Simulation summary

According to PET-MAD-S 1.6 (machine-learned potential), AlSiO3 (P-31m) (under biaxial strain of +0.5% in the (0001) plane) has a cell volume per atom of 11 Å³ per atom.
According to PET-OMat-S (machine-learned potential), Ga4Al3N3As4 (Imm2) (under biaxial strain of +2% in the (010) plane) has a cell volume per atom of 18 Å³ per atom.
At the OFR2 level, CrIr3 (Pm-3m) (+1.5% uniaxial deformation along [111], cell otherwise fixed) shows a magnetic moment per atom of 0.3 μB/atom.
According to rev-vdW-DF2, GeSb4S7 (P-3m1) (+1.5% biaxial strain in the (0001) plane, other dimensions held) has an electron effective mass of 0.22 m₀.